crystal; system; theory; remark; ⁶⁷Zn quadrupole coupling constant (C_Q) [MHz]; η_Q
indium zinc oxide (amorphous, 1 In per 2 Zn); "Zn atom (with a share of the trapped electrons; neighbours O at 1.99, 2.00 and 2.02 Å; nearest metal Zn at 2.48 Å; 1.78 Å from the defect) at an O vacancy (charge 0; the missing O was bonded to 4 Zn; nearest metals Zn at 1.6 Å, Zn at 1.7 Å, Zn at 1.8 Å, Zn at 2.4 Å and Zn at 3.4 Å)"; LAK on r2SCAN geometries; "such values missed their lab check; a learned potential made the glass; the sign means little, as η is near 1"; -5.9; 0.90